Simulation summary

Task: estimate the r2SCAN meta-GGA result for orthorhombic Fe3IrP2 (Pmc2_1).
Answer: density 10.14 g/cm³, energy above competing phases 129 meV/atom, cohesive energy 4.95 eV/atom and states at Fermi level 0.21 per eV per atom

Task: estimate the r2SCAN meta-GGA result for Hg4SO4 (C222).
Answer: formation energy -0.75 eV/atom

Task: estimate the r2SCAN meta-GGA result for monoclinic ZnCrS2 (Pm).
Answer: volume 20.0 Å³/atom

Q: What does HSE06 hybrid DFT give for orthorhombic Sr2LuAlO5 (Ima2)?
A: The theoretical band gap is 4.14 eV.

Q: What does r2SCAN meta-GGA give for triclinic LiSnBO3 (P-1)?
A: The volume is 13.8 Å³/atom.

Task: estimate the r²SCAN+D4 result for B4H4S6 (P1).
Answer: theoretical band gap 2.91 eV

Task: estimate the r²SCAN+U result for rhombohedral CoMnIn2O6 (R3).
Answer: net magnetic moment 0.60 μB/atom

Q: What does r2SCAN meta-GGA give for trigonal Zr8O (P-3m1)?
A: The formation energy is -0.57 eV/atom.

Task: estimate the r2SCAN meta-GGA result for cubic CrCoBe4 (F-43m).
Answer: largest atomic moment 2.51 μB, magnetisation 0.67 T, size of the spin polarisation at Fermi level 80 % and lead of parallel spins over the best other order 149 meV per magnetic atom

Q: What does DD-r²SCANH with spin-orbit coupling give for tetragonal GaTaO4 (I4_1md)?
A: The excess of the least direct gap over the band gap by DD-r2SCANH is 0.00 eV.

Task: estimate the DFT (PBE) result for orthorhombic RbLi3BeO3 (Cmcm).
Answer: formation energy -1.93 eV/atom

Q: What does r²SCAN+rVV10 give for orthorhombic CsHgInF6 (Pmmm)?
A: The theoretical band gap is 2.55 eV.

Task: estimate the HSE06 hybrid DFT result for Tl2GeF6 (P-3m1).
Answer: net magnetic moment 0.00 μB/atom

In experiments on BiTeI (P3m1), the density is 6.91 g/cm³.
Task: estimate the r²SCAN+rVV10 result for BiTeI (Pnma).
Answer: density 6.92 g/cm³, energy above competing phases 34 meV/atom and cohesive energy 2.54 eV/atom

As measured, AgHgSBr (orthorhombic) has a density of 6.59 g/cm³ (X-ray density).
Task: estimate the r²SCAN+rVV10 result for monoclinic AgHgSBr (P2/m).
Answer: density 6.84 g/cm³, energy above competing phases -23 meV/atom and cohesive energy 2.48 eV/atom

Task: estimate the r2SCAN meta-GGA result for NaLiGd2O4 (P2/c).
Answer: net magnetic moment 0.00 μB/atom